Simulation summary

crystal, space group, method, remark, result, measured
rock-salt CaS, Fm3̄m, optB88-vdW, -, Voigt–Reuss–Hill shear modulus 42.94 GPa; E_Hill 104.3 GPa; elastic stiffness coefficient c11 136.7 GPa; elastic stiffness coefficient c12 23.12 GPa; elastic stiffness coefficient c44 35.57 GPa, -
SiGe, I4̄m2, GGA-PBE, -, Voigt–Reuss–Hill shear modulus 54.63 GPa; E_Hill 131.8 GPa; elastic stiffness coefficient c11 155.7 GPa; elastic stiffness coefficient c12 22.41 GPa; elastic stiffness coefficient c13 47.16 GPa, -
In6PAs2Sb3, Pm, GGA-PBEsol, -, Voigt–Reuss–Hill shear modulus 22.79 GPa; E_Hill 59.25 GPa, -
YScCoNi, Pmc2₁, SevenNet-0 (machine-learned potential), doubtful: it relaxed to a cell whose proportions differ from the given one's by over 8%, Voigt–Reuss–Hill shear modulus 20.04 GPa; E_Hill 56.15 GPa, -
Ta2WMoP4, P3m1, SevenNet-l3i5 (machine-learned potential), -, Voigt–Reuss–Hill shear modulus 101.0 GPa; E_Hill 263.1 GPa; elastic stiffness coefficient c11 286.8 GPa; elastic stiffness coefficient c12 144.0 GPa; elastic stiffness coefficient c13 188.1 GPa; elastic stiffness coefficient c33 464.1 GPa, -
Cd₂Zn₃S₃Se₂, R3m, MACE-MPA-0 (machine-learned potential), -, Voigt–Reuss–Hill shear modulus 20.95 GPa; E_Hill 55.81 GPa; elastic stiffness coefficient c11 84.43 GPa; elastic stiffness coefficient c12 43.60 GPa; elastic stiffness coefficient c13 34.16 GPa; elastic stiffness coefficient c33 106.7 GPa, -
AlNbC₂, R3̄m, MACE-MPA-0 (machine-learned potential), -, Voigt–Reuss–Hill shear modulus 92.55 GPa; E_Hill 247.0 GPa; elastic stiffness coefficient c11 400.8 GPa; elastic stiffness coefficient c12 163.8 GPa; elastic stiffness coefficient c13 151.4 GPa; elastic stiffness coefficient c33 516.5 GPa, -
Li₆CSe, P6̄m2, PET-MAD-S 1.6 (machine-learned potential), -, Voigt–Reuss–Hill shear modulus 18.37 GPa; E_Hill 46.99 GPa; elastic stiffness coefficient c11 64.20 GPa; elastic stiffness coefficient c12 38.54 GPa; elastic stiffness coefficient c13 4.93 GPa; elastic stiffness coefficient c33 93.28 GPa, -
HfNiGe, F4̄3m, MACE-MPA-0 (machine-learned potential), -, Voigt–Reuss–Hill shear modulus 74.26 GPa; E_Hill 191.5 GPa; elastic stiffness coefficient c11 235.6 GPa; elastic stiffness coefficient c12 109.3 GPa; elastic stiffness coefficient c44 82.74 GPa, -
BeCdSi₂P₄, I4̄, PET-OMat-S (machine-learned potential), -, Voigt–Reuss–Hill shear modulus 50.09 GPa; E_Hill 124.9 GPa; elastic stiffness coefficient c11 130.7 GPa; elastic stiffness coefficient c12 57.11 GPa; elastic stiffness coefficient c13 59.88 GPa; elastic stiffness coefficient c33 126.0 GPa, -
CoNi₃Ge₂Si₂, Pm, SevenNet-l3i5 (machine-learned potential), -, Voigt–Reuss–Hill shear modulus 45.43 GPa; E_Hill 124.5 GPa, -
α-Si₃N₄, -, GGA-PBEsol, -, Voigt–Reuss–Hill shear modulus 130.4 GPa; E_Hill 328.4 GPa; elastic stiffness coefficient c11 403.3 GPa; elastic stiffness coefficient c12 144.4 GPa; elastic stiffness coefficient c13 127.2 GPa, "Young's modulus = 310 GPa (α, ceramic); Si3N4 (phase not stated): shear modulus = 120 GPa (ceramic, hot-pressed)"